We ran DFT (r2SCAN) on HfTaC2 (space group P4/mmm) (at 5 GPa) and found that its mean atomic volume is 11.5 Å3/atom. When Li8HfO6 (space group R-3) is calculated with PET-OMAD-S (machine-learned potential), the mean atomic volume is 8.7 Å3/atom.